* AgTaHf (space group P4/nmm): OFR2 density of states N(E) averaged over approximately E_F ± 0.2 eV 0.842 states/eV per atom
* SnGe (space group C2/m): PBEsol density of states N(E) averaged over approximately E_F ± 0.2 eV 0.444 states/eV per atom
* CuNdSi(11-20) surface (space group P63/mmc), 4.1 Å thick film: PBEsol density of states N(E) averaged over approximately E_F ± 0.2 eV 2.258 states/eV per atom, spin polarisation near the Fermi level 79.62 %, maximum site-projected spin moment 3.047 Bohr magnetons
* IrGe(110) surface (space group Pnma), 6.0 Å thick film: HSE06 density of states N(E) averaged over approximately E_F ± 0.2 eV 0.337 states/eV per atom
* CaAg3In (space group I4mm): HISS+SOC density of states N(E) averaged over approximately E_F ± 0.2 eV 0.339 states/eV per atom
* PtRh2(100) surface (space group I4/mmm), 4.1 Å thick film: PBEsol density of states N(E) averaged over approximately E_F ± 0.2 eV 2.183 states/eV per atom
* Cu4AuSc5(101) surface (space group P4/mmm), 12.7 Å thick film: LDA density of states N(E) averaged over approximately E_F ± 0.2 eV 0.848 states/eV per atom
* ZrYP2(10-10) surface (space group R-3m), 5.5 Å thick film: rMS-RPBEl density of states N(E) averaged over approximately E_F ± 0.2 eV 0.761 states/eV per atom
* RhIrW (space group P21/m): HSE06 density of states N(E) averaged over approximately E_F ± 0.2 eV 0.477 states/eV per atom
* ZnCaGe(10-10) surface (space group P-62m), 6.0 Å thick film: HISS density of states N(E) averaged over approximately E_F ± 0.2 eV 0.522 states/eV per atom
* ZnInGa, (001) film, about 12 Å thick (on the ordered crystal's own axes), with Cd for the outermost Ga: HSE06 (remark: doubtful) density of states N(E) averaged over approximately E_F ± 0.2 eV 0.373 states/eV per atom
* Al2CuNi3 (space group Cmmm): MS-B86bl density of states N(E) averaged over approximately E_F ± 0.2 eV 0.436 states/eV per atom
* YB (space group Cmcm), (100) surface, 5.3 Å film: r²SCAN density of states N(E) averaged over approximately E_F ± 0.2 eV 0.647 states/eV per atom
* NiRhYB2C(100) surface (space group I-4m2), 3.6 Å thick film: HSE06 density of states N(E) averaged over approximately E_F ± 0.2 eV 0.371 states/eV per atom
* Zn2Mg2Sr(100) surface (space group I4/mmm), 8.8 Å thick film: PBEsol density of states N(E) averaged over approximately E_F ± 0.2 eV 0.706 states/eV per atom
* FePt2Ni (space group I-4m2), (100) surface, 5.6 Å film: LDA density of states N(E) averaged over approximately E_F ± 0.2 eV 1.367 states/eV per atom, maximum site-projected spin moment 3.066 Bohr magnetons